Simulation summary

When a Pb atom occupying a Sc lattice site (site 2 of 3) in YSc5N6 [P4/mmm] (1/20 substitution) is calculated with r2SCAN, the lattice parameter a is 3.253 Å, the c-axis lattice parameter is 13.71 Å, the mean distance between the dopant and its 6 nearest neighbours is 2.331 Å and the per-atom volume change ΔV/V_0 is 0.759 %. When Li substituting for Sn in α-PbO2-type SnO2 [Pbcn] (1 in 16) is calculated with HSE06, the lattice parameter a is 4.690 Å, the b-axis length is 5.780 Å, the c-axis lattice parameter is 5.242 Å, the mean distance between the dopant and its 6 nearest neighbours is 2.060 Å and the per-atom volume change ΔV/V_0 is 0.384 %. We ran HSE06 on SrCa4S5 [C2/m] and found that its lattice parameter a is 13.53 Å, its b-axis length is 4.077 Å, its c-axis lattice parameter is 9.996 Å, its ρ_calc is 2.825 g cm⁻³, its average nearest-neighbor distance ⟨d_NN⟩ is 2.846 Å and its conventional-cell β is 119.5 degrees. When a La atom occupying a Sr lattice site (next to 6 As and 6 Cu) in Sr3Cu2Fe2As4 [P-3m1] (1/9 substitution) is calculated with PBEsol, the lattice parameter a is 4.085 Å, the c-axis lattice parameter is 15.61 Å, the mean distance between the dopant and its 12 nearest neighbours is 3.175 Å and the per-atom volume change ΔV/V_0 is -0.516 %. We ran r2SCAN on Re substituting for Fe (next to 8 Fe) in Fe3Si [Fm-3m] (1 in 24) and found that its lattice parameter a is 5.651 Å, its mean distance between the dopant and its 8 nearest neighbours is 2.507 Å and its per-atom volume change ΔV/V_0 is 1.596 %. When Sc2ZrCoCu2Al3 [Amm2] is calculated with r2SCAN, the lattice parameter a is 3.998 Å, the b-axis length is 11.35 Å and the c-axis lattice parameter is 6.456 Å. We ran r2SCAN on a Be atom occupying a Mg lattice site in MgAs2 [I4122] (1/16 substitution) and found that its lattice parameter a is 7.898 Å, its c-axis lattice parameter is 4.566 Å, its mean distance between the dopant and its 4 nearest neighbours is 2.419 Å and its per-atom volume change ΔV/V_0 is -1.966 %. When Co2Pt7 [Fmmm] is calculated with r2SCAN, the lattice parameter a is 3.853 Å, the b-axis length is 11.64 Å, the c-axis lattice parameter is 11.67 Å, the ρ_calc is 18.83 g cm⁻³, the average nearest-neighbor distance ⟨d_NN⟩ is 2.668 Å and the smallest interatomic separation is 2.646 Å. We ran PBEsol on Al substituting for Fe in Lu2FeS4 [Fd-3m] (1 in 4) and found that its lattice parameter a is 10.62 Å, its mean distance between the dopant and its 4 nearest neighbours is 2.294 Å and its per-atom volume change ΔV/V_0 is -0.084 %. When a Ge atom occupying a P lattice site in low-temperature monoclinic BiPO4 (1/4 substitution) is calculated with r2SCAN, the lattice parameter a is 6.562 Å, the b-axis length is 7.101 Å, the c-axis lattice parameter is 8.095 Å, the mean distance between the dopant and its 4 nearest neighbours is 1.757 Å and the per-atom volume change ΔV/V_0 is 2.247 %. We ran r2SCAN on a Sn atom occupying a Ga lattice site (site 2 of 3) in Sr2Ga3Al [P-6m2] (1/12 substitution) and found that its lattice parameter a is 4.371 Å, its c-axis lattice parameter is 9.635 Å, its mean distance between the dopant and its 3 nearest neighbours is 2.650 Å and its per-atom volume change ΔV/V_0 is 1.320 %. When LaRu [P63/mmc] is calculated with r2SCAN, the lattice parameter a is 4.933 Å and the c-axis lattice parameter is 4.843 Å. When GaAl3P3As [P3m1] is calculated with HSE06, the lattice parameter a is 3.898 Å, the c-axis lattice parameter is 12.82 Å, the ρ_calc is 3.136 g cm⁻³, the average nearest-neighbor distance ⟨d_NN⟩ is 2.384 Å and the smallest interatomic separation is 2.377 Å. When a Ti atom occupying a Sc lattice site (site 2 of 2) in Sc2BiSbTe6 [P1] (1/6 substitution) is calculated with r2SCAN+D3(BJ), the lattice parameter a is 4.206 Å, the b-axis length is 7.291 Å, the c-axis lattice parameter is 10.49 Å, the mean distance between the dopant and its 6 nearest neighbours is 2.877 Å and the per-atom volume change ΔV/V_0 is -0.821 %. We ran r2SCAN on CaIrO3 [R-3] and found that its lattice parameter a is 5.455 Å, its c-axis lattice parameter is 14.71 Å, its ρ_calc is 7.369 g cm⁻³, its average nearest-neighbor distance ⟨d_NN⟩ is 2.062 Å and its smallest interatomic separation is 2.012 Å. When Mg2InPN4 [Pmn21] is calculated with r2SCAN, the lattice parameter a is 6.433 Å, the b-axis length is 5.662 Å and the c-axis lattice parameter is 5.231 Å.